Calculated properties

harmonic transition-state theory on optB88-vdW//rev-vdW-DF2 predicts that splitting of CFCO* into co-products CF* and CO* on the (0001) face of ruthenium (remark: the same calculation in rev-vdW-DF2 missed its lab check on barriers) has a log10 of the forward rate constant in s⁻¹ at 200 °C of 10.8, a log10 of the forward rate constant in s⁻¹ at 300 °C of 11.3, a log10 of the forward rate constant in s⁻¹ at 400 °C of 11.6 and a log10(k_rev/s⁻¹) at 300 °C, per site at unit coverages of -1.8.